Computed values

Formula	System	Method	Remark	Result
the bcc W(001) / 8.3 N atoms per nm² / bcc W(001) junction	listed from the bottom up, close-packed rows parallel	LAK + Landauer transport	the same calculation in r2SCAN missed its lab check on sharp joins of pure metals; an idealized interface	area-specific resistance 1.30 fΩ m²; electron reflection coefficient R (mean) 50.2 %; Landauer G/A 0.3860 ×10¹⁵ S/m²
the B20 CoSi(001) / 7.8 F atoms per nm² / B20 CoSi(001) junction	listed from the bottom up, close-packed rows parallel	PBEsol + Landauer transport	the same calculation in r2SCAN missed its lab check on sharp joins of pure metals; an idealized interface; sensitive to the cell, as the crystal has few channels; its magnetic state is unsure	area-specific resistance 51.7 fΩ m²; electron reflection coefficient R (mean) 79.5 %; Landauer G/A 0.01536 ×10¹⁵ S/m²
hcp Ti(0001) / Al-terminated θ-CuAl2(110) junction	stacking listed from the bottom, 3:1 coincidence supercell, up to 3% strain, close-packed rows aligned	PBEsol + Landauer transport	the same calculation in r2SCAN missed its lab check on sharp joins of pure metals; an idealized interface; may not be converged; its magnetic state is unsure	area-specific resistance 6.60 fΩ m²; mean probability of electron backscattering into the lower Ti for incidence from that side 82.7 %; ⟨R⟩ from the top CuAl2 side 86.3 %; Landauer G/A 0.1281 ×10¹⁵ S/m²
the asymmetric 48.2° grain boundary (5 -7 1)/(-1 -1 1) (Σ15) in CsCl-type IrAl	-	r2SCAN + Landauer transport	this method missed its lab check on pure metals' clean boundaries; may not be converged	area-specific resistance 8.04 fΩ m²; ⟨R⟩ for electrons impinging from the (5 -7 1) grain 72.0 %; ⟨R⟩ for electrons impinging from the (-1 -1 1) grain 70.6 %; Landauer G/A 0.08868 ×10¹⁵ S/m²
Σ3 (771)/(113) [1-10] asymmetric tilt grain boundary in gold, fcc phase	-	r2SCAN + Landauer transport	this method missed its lab check	area-specific resistance 0.126 fΩ m²; ⟨R⟩ for electrons impinging from the (771) grain 11.2 %; ⟨R⟩ for electrons impinging from the (113) grain 8.90 %; Landauer G/A 0.7992 ×10¹⁵ S/m²
the Σ43 (761)[-111] symmetric tilt grain boundary in fcc Cu	-	r2SCAN + Landauer transport	this method missed its lab check	area-specific resistance 0.0782 fΩ m²; electron reflection coefficient R (mean) 8.37 %; Landauer G/A 1.070 ×10¹⁵ S/m²
Σ39 (752)[-111] symmetric tilt grain boundary in fcc Al	-	LAK + Landauer transport	the same calculation in r2SCAN missed its lab check	area-specific resistance 0.393 fΩ m²; electron reflection coefficient R (mean) 34.9 %; Landauer G/A 0.8863 ×10¹⁵ S/m²
bcc Mo(110) / B32 LiAl(110) junction	stacking listed from the bottom, 4:1 coincidence supercell, up to 0.3% strain, close-packed rows aligned	LAK + Landauer transport	the same calculation in r2SCAN missed its lab check on sharp joins of pure metals; an idealized interface; sensitive to the cell, as the crystal has few channels	area-specific resistance 19.4 fΩ m²; mean probability of electron backscattering into the lower Mo for incidence from that side 96.1 %; ⟨R⟩ from the top LiAl side 71.3 %; Landauer G/A 0.04315 ×10¹⁵ S/m²
67° asymmetrical (-4 7 -1)//(1 -6 13) boundary in C11b-structured WSi2	-	r2SCAN + Landauer transport	this method missed its lab check on pure metals' clean boundaries; sensitive to the cell, as the crystal has few channels	area-specific resistance 53.7 fΩ m²; ⟨R⟩ for electrons impinging from the (-4 7 -1) grain 87.6 %; ⟨R⟩ for electrons impinging from the (1 -6 13) grain 89.4 %; Landauer G/A 0.01650 ×10¹⁵ S/m²
bcc Mo(110) / bcc W(110) junction	the lowest in energy of 3 small samples, listed from the bottom up, strained by up to 0.3%, close-packed rows parallel, with about 50% of the atoms exchanged at random between the two interfacial planes	LAK + Landauer transport	the same calculation in r2SCAN missed its lab check on sharp joins of pure metals; the mixing is imposed, and needn't be stable	area-specific resistance 0.383 fΩ m²; mean probability of electron backscattering into the lower Mo for incidence from that side 41.6 %; ⟨R⟩ for electrons impinging from the top W lead 8.04 %; Landauer G/A 0.6471 ×10¹⁵ S/m²
CsCl-type NiAl(110) / 12.1 F atoms nm⁻² / CsCl-type NiAl(110)	written bottom/top, parallel close-packed rows	r2SCAN + Landauer transport	this method missed its lab check on sharp joins of pure metals; an idealized interface; a lower structure may exist	area-specific resistance 3.06 fΩ m²; electron reflection coefficient R (mean) 75.8 %; Landauer G/A 0.2481 ×10¹⁵ S/m²
the Σ7 (21-30)[0001] symmetric tilt grain boundary in hcp Zr	-	r2SCAN + Landauer transport	this method missed its lab check; a lower structure may exist; may depend on the cell's size	area-specific resistance 2.43 fΩ m²; electron reflection coefficient R (mean) 54.1 %; Landauer G/A 0.2229 ×10¹⁵ S/m²